Computed values

At the CCSD(T)//PBE0-D3(BJ) level, the gas-phase reaction Ru(EtCp)Et(CO)2 + NH3 → Ru(EtCp)(NH2)(CO)2 + C2H6 (remark: not checked against measurements) shows a ΔH_rxn at 298 K of 18.9 kJ mol⁻¹. At the ωB97M-V//ωB97X-D3(BJ) level, the gas-phase oxidative addition CuCl + CH4 → CuH(CH3)Cl (remark: this method missed its lab check on transition metals' reaction enthalpies; a species has a lower, rearranged form) shows a Δ_rH(298 K) of 270.0 kJ mol⁻¹, a ΔG of reaction at 100 °C and 1 bar of 299.1 kJ mol⁻¹, a ΔG of reaction at 200 °C and 1 bar of 307.0 kJ mol⁻¹, a ΔG of reaction at 300 °C and 1 bar of 314.6 kJ mol⁻¹ and a ΔG of reaction at 400 °C and 1 bar of 321.8 kJ mol⁻¹. According to PBE0-D3(BJ), the gas-phase reaction AlH2(NHtBu) → AlH2(NH2) + Me2C=CH2 (remark: not checked against measurements) has a ΔH_rxn at 298 K of 65.2 kJ mol⁻¹ and a ΔS(298 K, 1 bar) for the reaction of 172 J/(mol K). According to ωB97M-V//PBE0-D3(BJ), the gas-phase reaction Si3H8 → SiH(SiH3) + SiH4 has a ΔH_rxn at 298 K of 218.8 kJ mol⁻¹, a Gibbs free energy change of the reaction at 298 K and 1 bar of 175 kJ mol⁻¹, a Gibbs free energy change of the reaction at 500 K and 1 bar of 145 kJ mol⁻¹ and a Gibbs free energy change of the reaction at 700 K and 1 bar of 115 kJ mol⁻¹. At the ωB97M(2)//PBE0-D3(BJ) level, the gas-phase reaction WF5 → WF4 + F shows a Δ_rH(298 K) of 439.5 kJ mol⁻¹. At the r²SCAN-D4//ωB97X-D3(BJ) level, the gas-phase ligand exchange Ti(CH3CH(CH3)O)4 + AlH3 → TiH(CH3CH(CH3)O)3 + AlH2(CH3CH(CH3)O) (remark: not checked against measurements) shows a Δ_rH(298 K) of 16.4 kJ mol⁻¹. According to PBE0-D3(BJ)//ωB97X-D3(BJ), the bimolecular oxidative-addition reaction between NiCl2(g) and Si2H6(g) producing Ni(SiH3)2Cl2(g) (remark: the same calculation in ωB97M-V missed its lab check on transition metals' reaction enthalpies) has a Δ_rH(298 K) of -15.9 kJ mol⁻¹. At the r²SCAN-D4//PBE0-D3(BJ) level, the gas-phase reaction MoEt6 + NH3 → MoEt5(NH2) + C2H6 (remark: not checked against measurements) shows a ΔH_rxn at 298 K of -90.4 kJ mol⁻¹. According to r²SCAN-D4//PBE0-D3(BJ), the gas-phase reaction Sb(SiMe3)3 + NH3 → Sb(SiMe3)2(NH2) + SiHMe3 (remark: not checked against measurements) has a ΔH_rxn at 298 K of 78.2 kJ mol⁻¹. According to RPBE//PBE0-D3(BJ), the gas-phase reaction Hf(N(CH3)2)4 → Hf(CH3NCH2)(N(CH3)2)2 + HN(CH3)2 (remark: not checked against measurements) has a Δ_rH(298 K) of 198.4 kJ mol⁻¹. At the r²SCAN+rVV10//PBE0-D3(BJ) level, the gas-phase reaction Co(acac)3 → Co(acac)2 + acac (acac: acetylacetonate) (remark: not checked against measurements) shows a Δ_rH(298 K) of 253.5 kJ mol⁻¹. According to CCSD(T)//ωB97X-D3(BJ), the homogeneous gas reaction in which IrCl3 and BH3 swap ligands to yield IrHCl2 and BH2Cl (remark: not checked against measurements; a large T1 diagnostic; strong spin-orbit coupling is left out) has a Δ_rH(298 K) of -120.7 kJ mol⁻¹. At the RPBE//PBE0-D3(BJ) level, the gas-phase reaction Al(N(CH3)2)2Br → Al(N(CH3)2)(CH3N)Br + CH3 (remark: not checked against measurements) shows a Δ_rH(298 K) of 310.4 kJ mol⁻¹. According to r²SCAN-D4//PBE0-D3(BJ), the gas-phase reaction TiCp(OiPr)3 → TiCp(OH)(OiPr)2 + propene (remark: not checked against measurements) has a ΔH_rxn at 298 K of 76.5 kJ mol⁻¹. According to ωB97M-V//PBE0-D3(BJ), the gas-phase reaction Al(N(CH3)2)2(EtCp) → Al(N(CH3)2)2 + EtCp (remark: not checked against measurements) has a Δ_rH(298 K) of 332.4 kJ mol⁻¹. According to rev-vdW-DF2//PBE0-D3(BJ), the gas-phase reaction Si2Cl6 → 2 SiCl3 (remark: not checked against measurements) has a Δ_rH(298 K) of 286.1 kJ mol⁻¹. According to r²SCAN-D4//ωB97X-D3(BJ), the gas-phase reaction Al(CH3CH(CH3)O)(CH3)2 + cyclo[OSiH2OSiH2OSiH2] → Al(OSiH2OSiH2OSiH2OCH(CH3)2)(CH3)2 (second reactant: a molecular model of a siloxane ring of three Si; surface modeled: silica) (remark: not checked against measurements; the new group bends back onto the metal, which a surface may not allow; the bond is only partly broken in the product) has a Δ_rH(298 K) of -124.8 kJ mol⁻¹. At the CCSD(T)//PBE0-D3(BJ) level, the gas-phase reaction Ga(acac) + H2O → Ga(OH) + Hacac (acac: acetylacetonato) (remark: not checked against measurements) shows a ΔH_rxn at 298 K of 53.5 kJ mol⁻¹. According to PBE0-D3(BJ)//ωB97X-D3(BJ), the gas-phase abstraction ScBr3 + SiH3 → ScBr2 + SiH3Br (remark: the same calculation in ωB97M-V missed its lab check on transition metals' reaction enthalpies) has a Δ_rH(298 K) of 45.8 kJ mol⁻¹. According to rev-vdW-DF2//PBE0-D3(BJ), the gas-phase reaction PtF4 → PtF3 + F (remark: not checked against measurements; spin-orbit coupling is treated only roughly) has a Δ_rH(298 K) of 358.7 kJ mol⁻¹. According to PBE0-D3(BJ)//ωB97X-D3(BJ), the gas-phase reaction between ZrCl4 and SiCl3 yielding ZrCl3 and SiCl4 by abstraction (remark: the same calculation in ωB97M-V missed its lab check on transition metals' reaction enthalpies) has a Δ_rH(298 K) of 27.0 kJ mol⁻¹. At the r²SCAN-D4//ωB97X-D3(BJ) level, the gas-phase ligand exchange PtCl2(CO)2 + SiH(CH3)3 → PtHCl(CO)2 + SiCl(CH3)3 (remark: not checked against measurements) shows a Δ_rH(298 K) of -86.0 kJ mol⁻¹. According to ωB97M-V//PBE0-D3(BJ), the gas-phase reaction SiI3CH2CHCH2 → CH2CHCH2I + SiI2 (remark: not checked against measurements) has a Δ_rH(298 K) of 261.2 kJ mol⁻¹. According to r²SCAN-D4//PBE0-D3(BJ), the gas-phase reaction Al(N(CH3)2)Cl2 → AlCl2 + N(CH3)2 (remark: not checked against measurements) has a Δ_rH(298 K) of 359.4 kJ mol⁻¹. At the ωB97M-V//PBE0-D3(BJ) level, the gas-phase reaction CoF2 + SiH4 → CoHF + SiH3F (remark: not checked against measurements) shows a ΔH_rxn at 298 K of -12.2 kJ mol⁻¹, a Gibbs free energy change of the reaction at 298 K and 1 bar of -17 kJ mol⁻¹, a Gibbs free energy change of the reaction at 500 K and 1 bar of -20 kJ mol⁻¹ and a Gibbs free energy change of the reaction at 700 K and 1 bar of -24 kJ mol⁻¹. At the ωB97M-V//ωB97X-D3(BJ) level, the gas-phase reaction Al(CH3)3 + cyclo[CH2SiH2CH2SiH2] → Al(CH2SiH2CH2SiH2CH3)(CH3)2 (second reactant: a molecular model of a carbosilane ring of two Si; surface modeled: a low-k organosilicate) (remark: not checked against measurements; the new group bends back onto the metal, which a surface may not allow) shows a Δ_rH(298 K) of -116.3 kJ mol⁻¹, a ΔG of reaction at 100 °C and 1 bar of -53.8 kJ mol⁻¹, a ΔG of reaction at 200 °C and 1 bar of -37.3 kJ mol⁻¹, a ΔG of reaction at 300 °C and 1 bar of -21.0 kJ mol⁻¹ and a ΔG of reaction at 400 °C and 1 bar of -4.9 kJ mol⁻¹. According to r²SCAN+rVV10//PBE0-D3(BJ), the gas-phase reaction Ru(C6H6)(tmm) → Ru(tmm) + C6H6 (tmm: trimethylenemethane) (remark: not checked against measurements) has a Δ_rH(298 K) of 307.9 kJ mol⁻¹. According to PBE0-D3(BJ), the gas-phase reaction Hf(OEt)4 → Hf(OH)(OEt)3 + C2H4 (remark: not checked against measurements) has a ΔH_rxn at 298 K of 74.5 kJ mol⁻¹ and a ΔS(298 K, 1 bar) for the reaction of 150 J/(mol K). According to PBE0-D3(BJ), the gas-phase reaction AlMe2(NHEt) → AlHMe2 + HN=CHMe (remark: not checked against measurements) has a ΔH_rxn at 298 K of 191.8 kJ mol⁻¹ and a ΔS(298 K, 1 bar) for the reaction of 160 J/(mol K). At the PBE0-D3(BJ)//ωB97X-D3(BJ) level, the gas-phase insertion RhCl(PF3)2 + SiH2 → Rh(SiH2Cl)(PF3)2 (remark: the same calculation in ωB97M-V missed its lab check on transition metals' reaction enthalpies) shows a Δ_rH(298 K) of -302.7 kJ mol⁻¹. According to PBE0-D3(BJ), the gas-phase reaction SbMe3 + NH3 → SbMe2(NH2) + CH4 (remark: not checked against measurements) has a ΔH_rxn at 298 K of -13.8 kJ mol⁻¹ and a ΔS(298 K, 1 bar) for the reaction of 5 J/(mol K). At the PBE0-D3(BJ)//ωB97X-D3(BJ) level, the gas-phase reaction WCl5 + cyclo[NHSiH2NHSiH2] → W(NHSiH2NHSiH2Cl)Cl4 (second reactant: a molecular model of a silazane ring of two Si; surface modeled: silicon nitride) (remark: not checked against measurements; a structure keeps a stray imaginary mode; strong spin-orbit coupling is left out) shows a Δ_rH(298 K) of -162.1 kJ mol⁻¹.